DFT results

Calculations on cubic YLaAl₄ (space group F4̄3m) with PBEsol+SOC yield a density of states within about 0.2 eV of the Fermi energy of 0.703 states/eV per atom. With HSE12s, we obtain for ScGe2SbSe5 (space group P3m1) a density of states within about 0.2 eV of the Fermi energy of 0.126 states/eV per atom. With rev-vdW-DF2, we obtain for BaLa2Co (space group R3m) a density of states within about 0.2 eV of the Fermi energy of 0.988 states/eV per atom and a mean carrier speed at the Fermi energy of 2.819 10⁵ m/s. Calculations on cubic Ba₂TiFeO₆ (space group Fm3̄m) with HSE06 yield a density of states within about 0.2 eV of the Fermi energy of 0.119 states/eV per atom, a spin polarisation in the vicinity of the Fermi level of 99.97 % and a max. atomic spin moment ms of 3.818 μ_B. With SCAN, we obtain for tetragonal Sc₃NiZn₂ (space group P4/mmm) a density of states within about 0.2 eV of the Fermi energy of 0.662 states/eV per atom. Calculations on rock-salt ScS (-2.25% uniaxial strain along [001]) with SOGGA yield a density of states within about 0.2 eV of the Fermi energy of 0.478 states/eV per atom, a mean carrier speed at the Fermi energy of 7.824 10⁵ m/s, a strain-induced change in total energy of 8.756 meV per atom and a stress along the uniaxial loading direction (positive for tension) of -7.395 GPa. With r2SCAN+SOC, we obtain for rhombohedral BaPdCuGa (space group R3m) a density of states within about 0.2 eV of the Fermi energy of 0.598 states/eV per atom and a mean carrier speed at the Fermi energy of 5.285 10⁵ m/s. Calculations on tetragonal MgTiGa₂ (space group P4/mmm) (+1.6% uniaxial strain along [001], other dimensions held) with LDA yield a density of states within about 0.2 eV of the Fermi energy of 0.392 states/eV per atom, a mean carrier speed at the Fermi energy of 5.128 10⁵ m/s, a strain-induced change in total energy of 2.408 meV per atom and a stress along the uniaxial loading direction (positive for tension) of 2.958 GPa. With HSE06, we obtain for trigonal CaCo₂O₆ (space group P3̄1m) (+1.5% uniaxial strain along [11-20]) (remark: doubtful: the cells may be in different spin or electronic states, so their differences needn't come from the stated change) a density of states within about 0.2 eV of the Fermi energy of 0.106 states/eV per atom, a max. atomic spin moment ms of 0.913 μ_B, a strain-induced change in total energy of -0.208 meV per atom and a stress along the uniaxial loading direction (positive for tension) of 2.481 GPa. With SCAN+rVV10, we obtain for orthorhombic TiRhPdCu (space group Pmmm) (on the lattice of ZrRhPdCu) a density of states within about 0.2 eV of the Fermi energy of 0.281 states/eV per atom and a mean carrier speed at the Fermi energy of 3.121 10⁵ m/s. With PBEsol, we obtain for MgSc2ZrO (space group P4/mmm) a density of states within about 0.2 eV of the Fermi energy of 0.590 states/eV per atom, a G_VRH of 64.67 GPa, an E_Hill of 160.4 GPa, a C11 of 169.4 GPa, a C12 of 65.94 GPa and a C13 of 63.81 GPa. Calculations on orthorhombic NiZnGa (space group Imma) with HSE06 yield a density of states within about 0.2 eV of the Fermi energy of 0.298 states/eV per atom. With r2SCAN-L, we obtain for Fe2P-type Pt2Ge (space group P-62m) a density of states within about 0.2 eV of the Fermi energy of 0.216 states/eV per atom. Calculations on NiRu2 (space group P-3m1) (on the lattice of NiCu2) with HSEsol yield a density of states within about 0.2 eV of the Fermi energy of 0.931 states/eV per atom and a mean carrier speed at the Fermi energy of 5.340 10⁵ m/s. With LDA, we obtain for rhombohedral Ir₂Ag₃ (space group R3̄m) a density of states within about 0.2 eV of the Fermi energy of 0.915 states/eV per atom. With r2SCAN+SOC, we obtain for tetragonal Mg₂ScSn (space group P4/mmm) a density of states within about 0.2 eV of the Fermi energy of 0.350 states/eV per atom and a mean carrier speed at the Fermi energy of 6.753 10⁵ m/s. With optB88-vdW, we obtain for tetragonal Nb₃Pd₂ (space group I4/mmm) (-3% biaxial strain in the (001) plane) a density of states within about 0.2 eV of the Fermi energy of 0.738 states/eV per atom. Calculations on trigonal ordered Sn₀.₅Ge₀.₅Pb₃ (space group P3m1) with LDA yield a density of states within about 0.2 eV of the Fermi energy of 0.215 states/eV per atom. With AM05, we obtain for trigonal LaZrCo₂Si₂ (space group P3̄m1) (-3% biaxial strain in the (0001) plane) a density of states within about 0.2 eV of the Fermi energy of 0.926 states/eV per atom. Calculations on rhombohedral Ba₂Pt₃ (space group R3̄m) with PBEsol yield a density of states within about 0.2 eV of the Fermi energy of 0.375 states/eV per atom, a G_VRH of 27.05 GPa, an E_Hill of 71.62 GPa, a C11 of 133.3 GPa, a C12 of 77.18 GPa and a C13 of 38.67 GPa. With PBEsol, we obtain for L12 TiRh₃ (+3% uniaxial strain along [001], other dimensions held) a density of states within about 0.2 eV of the Fermi energy of 0.963 states/eV per atom, a mean carrier speed at the Fermi energy of 3.931 10⁵ m/s, a strain-induced change in total energy of 14.26 meV per atom and a stress along the uniaxial loading direction (positive for tension) of 10.67 GPa. Calculations on monoclinic ordered Si₀.₅Ge₀.₁₂₅Sn₀.₃₇₅ (space group P2) (+1.2% uniaxial strain along [001]) with PBEsol yield a density of states within about 0.2 eV of the Fermi energy of 0.042 states/eV per atom, a strain-induced change in total energy of 0.844 meV per atom and a stress along the uniaxial loading direction (positive for tension) of 0.905 GPa. With HSE06, we obtain for L12 CrNi₃ (space group Pm3̄m) (+2% uniaxial strain along [001], other dimensions held) a density of states within about 0.2 eV of the Fermi energy of 0.612 states/eV per atom, a spin polarisation in the vicinity of the Fermi level of 0.79 % and a max. atomic spin moment ms of 3.282 μ_B. Calculations on YSc2InN (space group P4/mmm) with HSE12 yield a density of states within about 0.2 eV of the Fermi energy of 0.376 states/eV per atom, a G_VRH of 84.39 GPa, an E_Hill of 200.7 GPa, a C11 of 208.7 GPa, a C12 of 70.18 GPa and a C13 of 46.01 GPa. With HSE06, we obtain for trigonal Cu₂NiO₂ (space group P3̄m1) a density of states within about 0.2 eV of the Fermi energy of 0.269 states/eV per atom, a spin polarisation in the vicinity of the Fermi level of 79.94 % and a max. atomic spin moment ms of 1.660 μ_B. Calculations on trigonal ZrMo₂SiC₄ (space group P3m1) (+1% biaxial strain in the (10-10) plane, other dimensions held) with r2SCAN-L yield a density of states within about 0.2 eV of the Fermi energy of 0.349 states/eV per atom. With HSE06, we obtain for monoclinic HfSi₄C₅ (space group Cm) a density of states within about 0.2 eV of the Fermi energy of 0.223 states/eV per atom. With r2SCAN, we obtain for tetragonal CaHfPt₂Al (space group I4̄m2) a density of states within about 0.2 eV of the Fermi energy of 0.621 states/eV per atom, a ħω_p (directional average) of 4.016 eV, an in-plane Drude plasma frequency of 4.230 eV, a ħω_p,c of 3.548 eV, a product of resistivity and electron mean free path, averaged over directions of 14.60 10⁻¹⁶ Ω m² and an in-plane ρλ product of 13.12 10⁻¹⁶ Ω m². Calculations on PtRhB2 (space group I-4m2) (at 4.5 GPa) with rev-vdW-DF2 yield a density of states within about 0.2 eV of the Fermi energy of 0.504 states/eV per atom and a mean carrier speed at the Fermi energy of 4.532 10⁵ m/s. Calculations on trigonal NiAuPb₂ (space group P3̄m1) with r2SCAN yield a density of states within about 0.2 eV of the Fermi energy of 0.556 states/eV per atom and a mean carrier speed at the Fermi energy of 6.977 10⁵ m/s. Calculations on orthorhombic FrPtH₂ (space group Cmcm) with PBEsol (remark: doubtful: the k-mesh, or the interpolation on it, may be too coarse) yield a density of states within about 0.2 eV of the Fermi energy of 0.163 states/eV per atom. Calculations on NbIr3 (space group Pm-3m) (+2% uniaxial strain along [110]) with r2SCAN+D3(BJ)-ATM yield a density of states within about 0.2 eV of the Fermi energy of 0.353 states/eV per atom, a mean carrier speed at the Fermi energy of 6.496 10⁵ m/s, a strain-induced change in total energy of 9.967 meV per atom and a stress along the uniaxial loading direction (positive for tension) of 10.49 GPa.